DFT results

CaCu2Zn3 (space group No. 191), neutral missing copper atom, 36 atoms per supercell, pure elements as reference; DFT-HSE06 (remark: doubtful: it includes the strain energy of another functional's geometry); defect formation energy 0.72 eV
In2Al5P3Sb4 (space group No. 8), neutral missing antimony atom (site 2 of 4), 42 atoms per supercell, pure elements as reference; PET-OMat-S (machine-learned potential); defect formation energy 2.96 eV
Sc4GeO8 (space group C2/m), neutral Sc vacancy (4-fold site), 26-atom cell, from the pure elements; MS1 (remark: doubtful: it includes the strain energy of another functional's geometry); defect formation energy 11.80 eV
Mg2Sc2Ag3Zn (space group P-4m2), neutral Ag-on-Sc antisite, 32-atom cell, from the pure elements; DFT-PBEsol; defect formation energy 1.19 eV
Ti4Co3 (space group No. 148), neutral missing titanium atom (next to 7 Co and 7 Ti), 28-atom supercell, Ti-rich conditions; DFT-r2SCAN (remark: doubtful); defect formation energy 0.25 eV
TaTi5O12 (space group C2/m), neutral O vacancy (site 2 of 5), 36-atom cell, from the pure elements; MACE-MPA-0 (machine-learned potential); defect formation energy 5.56 eV
CaLaCo4 (space group No. 216), neutral antisite lanthanum on the calcium sublattice, 24 atoms per supercell, pure elements as reference; DFT-r2SCAN; defect formation energy -0.50 eV
V2Ru (space group No. 139), neutral boron at an interstitial site, 27-atom supercell, Ru-rich conditions; r²SCAN+D3(BJ)-ATM; defect formation energy 1.83 eV